First-principles data

At the HSE06 level, the (100) surface plane of intermetallic Rb3AuSn4 (space group Pmmn, no. 59) (17.7 Å film) shows a calculated band-gap energy of 0.55 eV.

At the HSE06 level, Hg replacing Ga (Hg(Ga)) (next to 1 As and 3 P) in Ga3P2As (space group P6_3mc, no. 186) (1 in 24) (remark: doubtful) shows a M_tot per cell of 0.000 μB and a maximum atom-resolved spin moment of 0.000 μB.

According to optPBE-vdW, Ni3Au4 (space group I4/mmm) has an electronic DOS in a window of about ±0.4 eV centered on the Fermi energy of 1.176 states/eV per atom, a spin polarisation of the electronic states near the Fermi level of -24.09 % and a maximum atom-resolved spin moment of 0.467 μB.

At the PBEsol level, a neutral S vacancy (V(S)) (next to 6 Pb) in PbSnSSe (space group R3m, no. 160) (32-atom cell, from the pure elements) shows an energy of formation of 2.17 eV.